First-principles data

compound	symmetry	theory	result	experimental value
SiI2ClF5	Cm, no. 8	r²SCAN+D4	mass per unit volume 3.13 g/cm3	-
IrTeBr	P-3m1, no. 164	r²SCAN	mass per unit volume 8.23 g/cm3; signed distance to the hull of all other phases (positive above) 19 meV atom⁻¹; E_coh per atom 3.91 eV per atom	-
HgSe	P4_3, no. 78	r²SCAN	mass per unit volume 6.01 g/cm3; signed distance to the hull of all other phases (positive above) 84 meV atom⁻¹; E_coh per atom 1.67 eV per atom	HgSe (F-43m): cohesive energy = 80 kcal/mol, or 1.73 eV per atom; HgSe (tiemannite, F-43m): density = 8.26 g/cm³ (given as specific gravity of mineral)
Ti6ZnSn	P-6m2, no. 187	r²SCAN	mass per unit volume 5.70 g/cm3; signed distance to the hull of all other phases (positive above) 30 meV atom⁻¹; E_coh per atom 4.31 eV per atom; electronic DOS g(EF) 0.44 per eV per atom	-
perovskite YMnO3	-	r²SCAN	mass per unit volume 5.64 g/cm3; E_coh per atom 6.20 eV per atom	YMnO3 (hexagonal, P63cm): density = 5.14 g/cm³ (single crystal)
MgFeAs	P-62m, no. 189	r²SCAN	mass per unit volume 5.42 g/cm3; E_coh per atom 3.36 eV per atom; electronic DOS g(EF) 0.109 per eV per atom	-
NaPdZr2F11	C2/m, no. 12	GGA-PBE	mass per unit volume 3.70 g/cm3; signed distance to the hull of all other phases (positive above) -17 meV atom⁻¹; E_coh per atom 5.10 eV per atom	-
Cs2AuInBr6	Fm-3m, no. 225	r²SCAN	mass per unit volume 5.20 g/cm3; signed distance to the hull of all other phases (positive above) 84 meV atom⁻¹; E_coh per atom 2.76 eV per atom; electronic DOS g(EF) 0.14 per eV per atom	-
Hf2Zr3Ge3	P6_3/mcm, no. 193	r²SCAN	mass per unit volume 9.03 g/cm3; signed distance to the hull of all other phases (positive above) 3 meV atom⁻¹; E_coh per atom 6.00 eV per atom; electronic DOS g(EF) 0.41 per eV per atom	-
Sr2CaTeO6	Fm-3m, no. 225	r²SCAN	mass per unit volume 5.19 g/cm3; E_coh per atom 5.07 eV per atom	-
Li2PdPt2O7	C2/m, no. 12	r²SCAN	mass per unit volume 7.79 g/cm3; E_coh per atom 4.18 eV per atom	-
Cs2PdPt2Se4	Fmmm, no. 69	r²SCAN+rVV10	mass per unit volume 6.99 g/cm3; signed distance to the hull of all other phases (positive above) -4 meV atom⁻¹; E_coh per atom 4.06 eV per atom	-
TlCuMnSe2	I-4m2	r²SCAN	mass per unit volume 6.98 g/cm3; signed distance to the hull of all other phases (positive above) -16 meV atom⁻¹; E_coh per atom 3.45 eV per atom	-
HfTiV	Imma	r²SCAN	mass per unit volume 8.44 g/cm3; signed distance to the hull of all other phases (positive above) 96 meV atom⁻¹; E_coh per atom 5.15 eV per atom; electronic DOS g(EF) 1.32 per eV per atom	-
ScHBr	R-3m, no. 166	r²SCAN+rVV10	mass per unit volume 4.08 g/cm3; signed distance to the hull of all other phases (positive above) -63 meV atom⁻¹; E_coh per atom 4.02 eV per atom; electronic DOS g(EF) 0.15 per eV per atom	-
KLaTc2O6	R-3, no. 148	r²SCAN+rVV10	mass per unit volume 6.34 g/cm3; signed distance to the hull of all other phases (positive above) -77 meV atom⁻¹; E_coh per atom 5.93 eV per atom	-